LiSrN [#62] by r2SCANh => computed band gap 1.71 eV
Ni2GaSi [#225], nonmagnetic calculation by r²SCAN => mean atomic volume 11.4 Å³ per atom
V6IrSb [#200] by r²SCAN => formation energy -0.34 eV per atom
Li4CoFe3O8 [#115] by r2SCAN+U => formation energy -1.84 eV per atom
NdThGeP [#109] by GGA-PBEsol => crystallographic density Dx 7.73 g/cm³, DOS at EF 0.28 per eV per atom
Pt5P2 [#15] by GGA-PBE => crystallographic density Dx 14.19 g/cm³, E_hull (compound itself excluded from the hull) 126 meV/atom, cohesive energy per atom 5.22 eV per atom, DOS at EF 0.53 per eV per atom
BiSbTe2Se [#160] by r2SCAN+D4 => formation energy -0.27 eV per atom
CsPdF3 [#194] by GGA-PBE => net magnetic moment μ 0.00 Bohr magnetons per atom